DFT results

At the r2SCAN+rVV10 for the defects, against the other code's G0W0 band edges level, C$_6$O$_3$N$_6$ (P6$_3$/m, No. 176) shows a depth of the n-type pinning level below the G₀W₀ quasiparticle CBM of 2.58 eV.